Q: What does HSE06+D3 give for triclinic PdSe2Br2Cl4 (P-1) (pressurized to 2 GPa) (remark: doubtful: it relaxed to a cell whose proportions differ from the given one's by over 8%)?
A: The computed VBM–CBM gap is 2.44 eV.

Task: estimate the HISS result for tetragonal Hg2SnGeP4 (I-4).
Answer: average volume per atom 23.4 Å³ per atom

Task: estimate the optB88-vdW result for tetragonal Ti6Nb2PdPt3 (I4mm).
Answer: average DOS within approximately ±0.4 eV of the Fermi level 1.202 states/eV per atom

Q: What does DFT-r2SCAN give for rhombohedral Co2GaBiO6 (R3) (remark: not the ground state)?
A: The ΔH_f is -1.36 eV/atom.

Task: estimate the r2SCAN+D3(BJ)-ATM result for monoclinic InTaSe4 (P2/c).
Answer: average volume per atom 24.6 Å³ per atom

Task: estimate the DFT-PBEsol result for monoclinic MgCd2AsClI2 (Pm).
Answer: average volume per atom 33.8 Å³ per atom

Task: estimate the DFT-HSE06 result for monoclinic In2AlPSb2 (Cm).
Answer: computed VBM–CBM gap 0.94 eV

Q: What does MACE-MPA-0 (machine-learned potential) give for LaHgSbO (P4/nmm)?
A: The K_0 is 62 GPa.

Task: estimate the B3LYP result for trigonal SrInO6I (P312) (in the unit cell of RaInO6I) (remark: without LO-TO splitting).
Answer: top zone-centre optical mode 644 cm^-1

Q: What does DFT-HSE06 give for trigonal bismuth oxysulfide (Bi2O2S) (P-3m1) ((0001) plane strained biaxially by -1%)?
A: The lowest optical phonon frequency at Γ (imaginary shown as negative) is 68.40 cm^-1.

Task: estimate the DFT-PBEsol result for beta-SrCN2 (R-3m).
Answer: lowest optical phonon frequency at Γ (imaginary shown as negative) 202.9 cm^-1, lattice thermal conductivity at 300 K, averaged over x, y and z 9.423 W/m·K, lattice contribution to the thermal conductivity normal to the c axis at 300 K 9.074 W/m·K, lattice contribution to the c-axis thermal conductivity at 300 K 10.12 W/m·K and average lattice thermal conductivity of the isotopically pure crystal at 300 K 9.458 W/m·K

Q: What does DFT-r2SCAN give for monoclinic aluminum antimonate (AlSbO4) (P2_1/c)?
A: The average volume per atom is 10.3 Å³ per atom.

Task: estimate the DFT-PBEsol result for triclinic Cu2AlInSeSTe2 (P1).
Answer: average electron effective mass 0.07 m_0

Q: What does r2SCAN+SOC give for rhombohedral InTi2C (R3m) (in the unit cell of MgTi2C)?
A: The average DOS within approximately ±0.2 eV of the Fermi level is 0.355 states/eV per atom and the mean Fermi speed is 4.021 10⁵ m/s.

Task: estimate the DFT (LDA) result for Ti2N (P-3m1) (+2.4% shear strain between [11-20] and [1-100]) (remark: without LO-TO splitting).
Answer: top zone-centre optical mode 630 cm^-1

Q: What does PET-OMat-S (machine-learned potential) give for RuB2-type osmium diboride ((001) plane strained biaxially by +2%)?
A: The E(ε) − E(0) is 13.17 meV atom⁻¹ and the mean biaxial stress (tension positive) is 10.65 GPa.

Q: What does DFT (LDA) give for TiCoAgCu (P4mm) (at 6 GPa)?
A: The computed VBM–CBM gap is 0.00 eV.

Task: estimate the HISS+SOC result for rhombohedral PbGe3O8 (R-3).
Answer: computed VBM–CBM gap 3.36 eV

Task: estimate the DFT-r2SCAN result for SrSn2 (Pnma).
Answer: θ_D^el 174.4 K

Task: estimate the PET-OMat-S (machine-learned potential) result for monoclinic B3PAsSb (Cm).
Answer: θ_D^el 622.6 K

Task: estimate the DFT-HSE06 result for trigonal CaZn2As2 (P-3m1).
Answer: computed VBM–CBM gap 1.25 eV

Q: What does DFT-PBEsol give for tetragonal Cu2InAlS4 (I-4)?
A: The average volume per atom is 19.3 Å³ per atom.

Q: What does MACE-MPA-0 (machine-learned potential) give for cubic MgIrAgAl (F-43m) (in the unit cell of MgIrRhAl)?
A: The lowest optical phonon frequency at Γ (imaginary shown as negative) is 139.2 cm^-1.

Task: estimate the DFT-PBEsol result for trigonal KRhSe2 (P-3m1).
Answer: elastic stiffness constant C13 33.83 GPa, elastic stiffness constant C33 85.22 GPa, elastic stiffness constant C44 27.07 GPa, Poisson's ratio from the Hill-averaged bulk and shear moduli 0.276, polycrystalline longitudinal sound velocity 4.260 km s⁻¹ and S-wave velocity of the polycrystalline material 2.368 km s⁻¹